Computed values

[LDA] Al1 In1 Se4 Zn1 [I-4, No. 82]: electron effective mass m* = 0.13 mₑ
[WC] LiBaAs [P-6m2], at 1 GPa: electron effective mass m* = 0.11 mₑ
[PBEsol] zinc-blende ZnS [F-43m, No. 216]: electron effective mass m* = 0.17 mₑ; vs expt.: electron mass = 0.34 m_e (cubic)
[vdW-DF-C09] B1 In1 P1 Sb1 [R3m, No. 160]: electron effective mass m* = 0.33 mₑ
[LDA] Al1 Ga2 N1 P2 [I-4m2, No. 119]: electron effective mass m* = 0.15 mₑ
[PBEsol] rock-salt magnesium monoxide, [001]–[110] shear strain: +4.5%: electron effective mass m* = 0.34 mₑ
[r2SCAN] cristobalite-like boron orthophosphate, ε_biax = +3% in the (100) plane, all other strains zero: electron effective mass m* = 0.57 mₑ
[LDA (VWN)] 2H-stannic sulfide [P-3m1, No. 164], under biaxial strain of -1% in the (0001) plane: electron effective mass m* = 0.36 mₑ
[GFN1-xTB (tight binding)] β-carborundum, +2.4% strain applied along the [110] axis: electron effective mass m* = 0.44 mₑ; vs expt.: unstrained SiC (zincblende, F-43m): electron mass = 0.31 m_e
[PBE] ordered AlAs0.5Sb0.5 [P-4m2, No. 115], under biaxial strain of -0.75% in the (001) plane: electron effective mass m* = 0.16 mₑ
[PBE] zinc-blende cadmium(II) telluride [F-43m, No. 216], -1.5% strain applied along the [001] axis: electron effective mass m* = 0.05 mₑ; vs expt.: unstrained CdTe (cubic, F-43m): electron mass = 0.096 m_e
[PBE+D3(BJ)] F3 I1 K4 [Pm-3m, No. 221]: electron effective mass m* = 0.50 mₑ
[PBEsol] ordered Sc0.5Ga0.5N [P3m1, No. 156]: electron effective mass m* = 0.22 mₑ
[vdW-DF-cx] Al2 Ge1 Mg1 N4 [I-4, No. 82], keeping the MgGa2GeN4 lattice: electron effective mass m* = 0.24 mₑ
[LDA] In1 K1 Se2 [I4/mcm, No. 140]: electron effective mass m* = 0.21 mₑ
[PBEsol] Ga1 N3 Sc2 [I4/mmm, No. 139]: electron effective mass m* = 0.24 mₑ